First-principles data

heavily phosphorus-doped ZnO (P63mc, 6.25% of the zinc replaced, 2.6×10²¹ dopant atoms/cm³), periodic charge-neutral dopants, lattice of the undoped crystal from r2SCAN, site point group m, no spin-orbit coupling by LAK on r²SCAN geometries (remark: not checked against measurements; one dopant per cell can't show mixed charge states) => number of conduction electrons per impurity atom 1
amorphous GaZnO_x (Ga/Zn = 1/2), H atom (neighbours Zn at 1.53 Å (which has 2 O); nearest O at 2.73 and 3.01 Å) at an O vacancy with one H 2.4 Å away (charge -1; as H on metal; the missing O was bonded to 1 Ga and 3 Zn; the metals nearest to the vacant site are Zn at 1.6 Å, Ga at 1.8 Å, Zn at 2.0 Å, Zn at 2.5 Å and Zn at 3.5 Å) by HSE06 on r²SCAN geometries (remark: such values missed their lab check, which had only other elements; a learned potential made the glass; metals trap two of the electrons, and in HSE06 such forms are almost never as stable as charge +1) => quadrupolar coupling C_Q(²H) 0.077 MHz, electric field gradient asymmetry parameter 0.03
β-Si3N4(0001) covered with NH2 (6.0 nm⁻²) and NH (6.0 nm⁻²), band of the scissor of NH2 bonded to Si (one mode per cell) at the reacting site after the step N-HfCl3* + N2H4 → N-HfCl2(NHNH2)* + HCl (earlier: HfCl4 binds at N-H and loses Cl as HCl), 1.5 nm² supercell by r²SCAN+rVV10 (remark: not checked against measurements; the product may have lower forms) => surface-normal component of the infrared intensity per cell 19 km/mol
amorphous GaZnO_x (Ga/Zn = 1/5), O atom (bonded to 1 Ga and 3 Zn; 3.93 Å from the defect) at interstitial H (charge +1; as a hydroxyl; nearest metals Zn at 2.3 Å, Zn at 2.5 Å, Zn at 2.5 Å, Zn at 2.6 Å and Zn at 2.7 Å) by r²SCAN (remark: such values missed their lab check; a learned potential made the glass) => nuclear quadrupole coupling constant C_Q of ¹⁷O 3.37 MHz, electric field gradient asymmetry parameter 0.79
abstraction reaction RhH(CO)4 + Cl → Rh(CO)4 + HCl in the gas phase by PBE0-D3(BJ)//ωB97X-D3(BJ) (remark: the same calculation in ωB97M-V missed its lab check on activation energies) => activation enthalpy ΔH‡ at 298 K for the doublet pathway from isolated reactants -72.9 kJ/mol
indium gallium zinc oxide (R3m), Zn vacancy, ordered approximant, net defect charge -2 e, 1×10²⁶ defects/m³, e-ph scattering omitted by HSE06 (partly with r²SCAN force constants) + T-matrix and Boltzmann transport (remark: the same calculation in r2SCAN missed its lab check on dopants that give free carriers; the defect's scattering is probably a little low; the real, disordered material conducts heat much less well; a lower structure may have been missed; this charge state may not be the stable one) => average inverse phonon lifetime due to defects at 1.5 THz 5.3 ns⁻¹
adsorbed Co monomer on ML 1T-PtS2 by HSE06+D3(BJ)//r²SCAN+rVV10 (remark: the same calculation in r2SCAN+rVV10 missed its lab check on metal adatoms; the program warned about an electronic state; may depend on the cell and k-mesh) => E_ads (vs. isolated atom, negative = bound) -1.431 eV
Si-doped 2H-WSe2 (P63/mmc) with 2.08% of Se sites substituted (6.7×10²⁰ cm⁻³), non-SOC calculation, bulk layered phase, ordered array of charge-neutral dopants, undoped lattice constants from r2SCAN+rVV10 by LAK on r²SCAN+rVV10 geometries (remark: not checked against measurements) => relative valence-band velocity after folding correction, at a hole filling of one per dopant 0.78, percentage of spectral weight left in the unfolded valence band at the level reached if each dopant contributed one hole 76 %, share of the band on Si in the valence band at the level that one hole per dopant would reach 1.4 %, share of the band on the replaced atom before doping, valence band, at the level that one hole per dopant would reach 0.5 %
single P adatom on monolayer h-BN by r²SCAN+rVV10 (remark: functionals disagree on its spin) => shortest interatomic distance to B at the equilibrium adsorption site (lowest in energy) 3.47 Å, adsorption height at the most stable site, measured from the clean surface's topmost atom 3.36 Å, net atomic charge from Bader analysis at the most stable site 0.01 e, absolute Hirshfeld spin moment of the adatom at its most stable site 2.88 μB
perovskite CaTiO3 with 4 Ca replaced by Ba and 4 Ti by Hf in a supercell of 8 formula units, single stress-free SQS cell, P1, axes apc ≤ bpc ≤ cpc by PBEsol (remark: not checked against measurements) => lattice constant a 3.969 Å, b-axis length 3.993 Å, c-axis length 4.053 Å, unit-cell volume per formula unit (V/Z) 64.24 Å^3
Zr grain boundary diffusion along the Σ9 (221)[1-10] symmetric tilt boundary in fcc Cu by PBEsol (remark: the same calculation in r2SCAN missed its lab check) => migration energy of the substitutional zirconium–copper vacancy complex along [1-10] 0.99 eV, Zr interstitial/interstitialcy migration energy, [11-4] direction 1.13 eV
cubic Y2O3 (Ia-3), vacancy of Y, on the Y site with 6 O neighbours at a mean 2.28 Å, net spin 1 μB at charge 0 and 0 μB at charge -1 by HISS (remark: one charge is never the lowest (negative U); the host also self-traps holes; such values missed their lab check) => vertical emission energy for recombination of a valence band hole with the defect in charge state -1 0.87 eV, E_opt (vertical), hole photoionization to the valence band from charge 0 4.26 eV